Within r2SCAN, an O vacancy near the interface between monoclinic HfO2(001) and amorphous SiO2, HfO2 on top (distance to interface 1 = 0.7 Å, in m-HfO2) (remark: one site in one model; shallow levels aren't counted) is found to have a stable charge with the Fermi level at the VBM of monoclinic HfO2 of 2 e and a stable charge with the Fermi level at the CBM of monoclinic HfO2 of 0.00 e.